α-cristobalite SiO₂(101) slab bearing 4.9 single silanols (≡Si-OH) per square nanometer of surface, band of the torsion of OH bonded to Hf (one mode per cell) at the reacting site after the step Hf-O-H* + Ti(OMe)4 → Hf-O-Ti(OMe)3* + MeOH (earlier: HfCl4 binds at O-H and loses Cl as HCl, then H2O replaces the grafted group's Cl with OH, releasing HCl (three times)), cell area 1.6 nm²
functional: rev-vdW-DF2
remark: not checked against measurements; the product may have lower forms; less sure, as it couples to atoms that were held
IR intensity per cell with the field normal to the surface: 2.4 km/mol

β-Si₃N₄(0001) with NH₂ and NH coverages of 6.0 and 6.0 nm⁻², band of the rock of NH2 bonded to Si (3 modes per cell) at the reacting site before the step N-H* + RuCp2 → N-Ru(C5H5)* + CpH, cell area 1.5 nm²
functional: HSE06-D3(BJ)
remark: not checked against measurements
IR intensity per cell with the field normal to the surface: 4.0 km/mol

hydroxylated α-Al₂O₃(0001) slab bearing 15.3 bridging OH per square nanometer of surface, band of the antisymmetric Si-C stretch of CH3 bonded to Si (mixed with the rock of CH3 bonded to Si; one mode per cell) at the reacting site after the step O-H* + SiMe2(NMe2)2 → O-SiMe2(NMe2)* + HNMe2, cell area 1.4 nm²
functional: r2SCAN+rVV10
remark: not checked against measurements; the product may have lower forms
IR intensity per cell with the field normal to the surface: 3.4 km/mol

otherwise clean Si(111)-2×2 with adatoms, band of the Si-H stretch of SiH bonded to four Si (one mode per cell) at the reacting site before the step H* + H* → H2(g) (at an adatom and the nearest rest atom (Si-H and Ge-H)), cell area 1.5 nm²
functional: r2SCAN+rVV10
remark: not checked against measurements
IR intensity per cell with the field normal to the surface: 63 km/mol

Ru(0001) with no preadsorbed species, band of the antisymmetric C-H stretch of CH3 bonded to N (2 modes per cell) at the reacting site before the step SiMe3* → SiMe2* + Me* (earlier: SiMe3(NMe2) dissociates at its bond to NMe2), cell area 1.0 nm²
functional: rev-vdW-DF2
remark: not checked against measurements
IR intensity per cell with the field normal to the surface: 0.0 km/mol